First-principles data

Task: estimate the DFT (r2SCAN) result for Hf3Si (Pm-3n).
Answer: smallest hafnium–hafnium separation d_min 2.69 Å and NN Hf–Si separation 3.00 Å

Task: estimate the DFT (r2SCAN) result for Y4Ni2C5 (Pmm2).
Answer: bulk modulus B0 139 GPa

Task: estimate the DFT (r2SCAN) result for MgPdAl2 (Pnma).
Answer: volume 17.1 Å³ per atom

Task: estimate the DFT (r2SCAN) result for Y4CTeSe2 (P2/m).
Answer: Te 5p-band center vs. EF (occupied states) -4.30 eV, n(Se 4p) per atom summed over filled states 4.7 and Se 4p-band center vs. EF (occupied states) -4.28 eV

Q: What does r2SCAN shifted to the HSE06 gap give for Pb2ZrTiO6 (P4mm)?
A: The direct-transition absorption onset at α = 1 × 10⁴ cm⁻¹ is 3.96 eV, the theoretical offset of the absorption onset above the band gap is 0.49 eV, the direct-transition absorption onset at α = 10 × 10⁴ cm⁻¹ is 4.44 eV, the direct optical absorption coefficient α at λ = 589 nm is 0.00 per μm and the ideal solar cell efficiency η (thickness L = 0.5 μm, direct absorption) is 0.0 %.

Task: estimate the DFT (r2SCAN) result for K2Zn2Mo3O12 (P21/c).
Answer: n(O 2p) per atom summed over filled states 4.9 and mean energy of the filled oxygen 2p states measured from the valence band edge -2.07 eV

Task: estimate the DFT (r2SCAN) result for TiWC2 (R-3m).
Answer: DOS at EF 0.29 per eV per atom

Task: estimate the DFT (r2SCAN) result for Sc2Al3 (Fdd2).
Answer: CIELAB lightness 77, color coordinate a* 3, CIELAB yellow-blue coordinate b* 4 and colour coordinate C* (CIELAB) 5